First-principles data

Within PBEsol, neutral antisite Sb on the P sublattice (Sb_P) in Al4As2PSb [Pmm2, no. 25] (32-atom host supercell) is found to have an average outward displacement of the defect's nearest neighbors of 0.208 Å and a largest displacement of a host atom of 0.209 Å.